DFT results

According to HISS, a rhombohedral CuScO2(11-20) slab (8.0 Å thick film) has a conduction band minimum below the vacuum level of 1.29 eV.
According to WC, a Zn3CdMgTe5(010) slab (Cm) (6.6 Å thick film) has a conduction band minimum below the vacuum level of 3.41 eV.